DFT results

formula  system  method  remark  log10[uptake rate on Cu(111) / uptake rate on SiOCH] at 150 °C  log10[uptake rate on Cu(111) / uptake rate on SiOCH] at 250 °C  log10[uptake rate on Cu(111) / uptake rate on SiOCH] at 350 °C
clean Cu(111) vs. SiOCH modelled as methylated a-SiO2 with 2.8 Si-CH3/nm² and 1.4 OH/nm²  initial uptake of RuO4 after the inhibitor 1,3-dimethylimidazol-2-ylidene (100 Pa; a full layer wherever it stays), precursor at 10 Pa  transition-state theory on r²SCAN+rVV10 (no better than guessing on published processes)  this method missed its lab check on sticking probabilities; first steps on ideal surfaces, not a film's selectivity; one patch of a glass that a learned potential made; the slab may have a lower form; this approach missed its lab check on selectivity; uptake on Cu(111) may be too high; uptake on SiOCH may be too low  13.2  11.5  10.2